Simulation summary

the aqueous conversion of [Ce(C6H4O2)(H2O)7]⁺ (tricapped trigonal prismatic, doublet, ligand bound by 2 phenolic O) to [Ce(C6H4O2)(H2O)7]⁺ (dodecahedral, doublet, ligand bound by 1 phenolic O) (ligand, in any protonation state: catecholate) was studied in ωB97M-V/SMD//B3LYP-D4 with no outer waters (remark: not checked against measurements), where its standard free energy change ΔG° at 25 °C equals 19.6 kJ/mol.
Within ωB97M-V/SMD//B3LYP-D4 with no outer waters, the aqueous conversion of [MnCl2(H2O)4] (octahedral, sextet) to [MnCl2(H2O)3] (trigonal bipyramidal, sextet) (atom balance closed with H2O(liq)) (remark: not checked against measurements) is found to have a standard free energy change ΔG° at 25 °C of 1.2 kJ/mol.
the aqueous conversion of [MoO2F(OH)(H2O)2] (distorted octahedral, singlet) to [MoO2F(OH)] (tetrahedral, singlet) (atom balance closed with H2O(liq)) was studied in LC-ωPBE-D3(BJ)/SMD//B3LYP-D4 with no outer waters (remark: not checked against measurements), where its standard free energy change ΔG° at 25 °C equals 1.9 kJ/mol.
Within ωB97M-V/SMD//B3LYP-D4 with no outer waters, the aqueous conversion of [Pb(C2O4)(H2O)2] (distorted seesaw, singlet, ligand bound by 2 carboxyl O) to [Pb(C2O4)(H2O)] (trigonal pyramidal, singlet, ligand bound by 2 carboxyl O) (balanced by liquid water; ligand, in any protonation state: oxalate) (remark: not checked against measurements) is found to have a standard free energy change ΔG° at 25 °C of -1.2 kJ/mol.
Within PBE0-D3(BJ)/SMD//B3LYP-D4 with no outer waters, the aqueous conversion of [Sn(HO2)2(OH)2(H2O)2] (octahedral, singlet, ligand bound by 2 O, protonated at O ×2) to [Sn(HO2)2(OH)2(H2O)] (trigonal bipyramidal, singlet, ligand bound by 2 O, protonated at O ×2) (balanced by liquid water; ligand, in any protonation state: peroxide) (remark: not checked against measurements) is found to have a standard free energy change ΔG° at 25 °C of 10.0 kJ/mol.
Within r2SCAN-D4/SMD//B3LYP-D4 with no outer waters, the aqueous conversion of [Hf(C2O4)(OH)2(H2O)3] (pentagonal bipyramidal, singlet, ligand bound by 2 carboxyl O) to [Hf(C2O4)(OH)2(H2O)4] (dodecahedral, singlet, ligand bound by 2 carboxyl O) (balanced by liquid water; ligand, in any protonation state: oxalate) (remark: not checked against measurements) is found to have a standard free energy change ΔG° at 25 °C of 27.7 kJ/mol.
Within r2SCAN-D4/SMD//B3LYP-D4 with no outer waters, the aqueous conversion of [Hg(C2O4)(H2O)3] (distorted square pyramidal, singlet, ligand bound by 2 carboxyl O) to [Hg(C2HO4)(OH)] (linear, singlet, ligand bound by 1 carboxyl O, protonated at carboxyl O) (balanced by liquid water; ligand, in any protonation state: oxalate) (remark: not checked against measurements) is found to have a standard free energy change ΔG° at 25 °C of -10.8 kJ/mol.
the aqueous conversion of [Al(C6H6O7)(H2O)3]⁺ (octahedral, singlet, ligand bound by 1 alcohol OH and 2 carboxyl O, protonated at carboxyl O and coordinated alcohol O) to [Al(C6H6O7)(H2O)4]⁺ (octahedral, singlet, ligand bound by 1 alcohol O and 1 carboxyl O, protonated at carboxyl O ×2) (balanced by liquid water; ligand, in any protonation state: citrate) was studied in ωB97M-V/SMD//B3LYP-D4 with 12 explicit outer waters and a learned potential's vibrations (remark: not checked against measurements; unsure by about 10 kJ/mol), where its standard free energy change ΔG° at 25 °C equals 25.0 kJ/mol.
the aqueous conversion of [Ge(OH)5]⁻ (trigonal bipyramidal, singlet) to [GeO(OH)3]⁻ (tetrahedral, singlet) (atom balance closed with H2O(liq)) was studied in ωB97M-V/SMD//B3LYP-D4 with no outer waters (remark: not checked against measurements), where its standard free energy change ΔG° at 25 °C equals 12.7 kJ/mol.
the aqueous conversion of [ZrCl2(H2O)6]²⁺ (dodecahedral, singlet) to [ZrCl2(H2O)5]²⁺ (pentagonal bipyramidal, singlet) (atom balance closed with H2O(liq)) was studied in r2SCAN-D4/SMD//B3LYP-D4 with no outer waters (remark: not checked against measurements), where its standard free energy change ΔG° at 25 °C equals 2.8 kJ/mol.
Within ωB97M-V/SMD//B3LYP-D4 with no outer waters, the aqueous conversion of [MoO3(C3H2O4)(H2O)]²⁻ (distorted octahedral, singlet, ligand bound by 2 carboxyl O) to [MoO3(C3H2O4)(H2O)]²⁻ (octahedral, singlet, ligand bound by 2 carboxyl O) (ligand, in any protonation state: malonate) (remark: not checked against measurements) is found to have a standard free energy change ΔG° at 25 °C of 5.3 kJ/mol.
Within ωB97M-V/SMD//B3LYP-D4 with no outer waters, the aqueous conversion of [HfF4(H2O)2] (octahedral, singlet) to [HfF4(H2O)3] (capped trigonal prismatic, singlet) (atom balance closed with H2O(liq)) (remark: not checked against measurements) is found to have a standard free energy change ΔG° at 25 °C of 15.5 kJ/mol.